DFT results

formula & space group & system & functional & refractive index at 589 nm with excitons & experiment \\
\hline
tetragonal B2 N1 P1 & I-42d, no. 122 & - & HSE06+BSE & 2.799 & - \\
trigonal In1 N3 Sc2 & P-3m1, no. 164 & +1% uniaxial deformation along [0001], cell otherwise fixed & G0W0+BSE & 3.136 & - \\
hexagonal Mg2 O3 Zn1 & P-6m2, no. 187 & - & G0W0+BSE & 1.840 & - \\
orthorhombic Mg1 O2 Zn1 & C222, no. 21 & - & HSE06+BSE & 1.935 & - \\
tetragonal Cd1 F6 Tl2 Zn1 & P4/mmm, no. 123 & - & HSE06+BSE & 1.941 & - \\
Al6N5P & P31m & +2.4% biaxial strain in the (0001) plane & HSE06+BSE & 2.456 & - \\
monoclinic I2 O2 Sr2 Zn1 & C2/m, no. 12 & - & HSE06+BSE & 2.239 & - \\
YBiO2S & P3m1 & - & HSE06+BSE & 2.808 & - \\
orthorhombic Ca1 Hf2 O6 Pb1 & Imm2, no. 44 & - & HSE06+BSE & 2.427 & - \\
orthorhombic Ge2 N2 O1 & Cmc21, no. 36 & +1.6% biaxial strain parallel to (001) & HSE06+BSE & 2.029 & Ge2 N2 O1 (phase not stated): refractive index = 1.8 (film, GeO2 layer nitrided by long ammonia anneal) \\
orthorhombic Hf1 Li1 N1 O1 & Pmmn, no. 59 & - & HSE06+BSE & 2.489 & - \\
orthorhombic Al1 B1 N2 & Pmn21, no. 31 & 4 GPa & HSE06+BSE & 2.216 & - \\
AlSiCN & P3m1 & +3% biaxial strain in the (11-20) plane & HSE06+BSE & 2.573 & - \\
CuAu-ordered GaAlN2 & P-4m2 & at 10 GPa & HSE06+BSE & 2.353 & - \\
tetragonal Ba2 Hf1 O6 Zr1 & P4/mmm, no. 123 & -0.8% biaxial strain parallel to (001) & HSE06+BSE & 2.229 & - \\
rhombohedral Hf1 Lu2 Mg1 O6 & R-3, no. 148 & - & HSE06+BSE & 2.064 & - \\